Calculated properties

ordered Hf0.4Zr0.6S2 (C2/m) by PBE+D3(BJ) (remark: doubtful: differences from other cells or methods may come from unequal k-meshes, smearings or other settings) -> direction-averaged hole mass m_h (harmonic mean) 0.639 m_0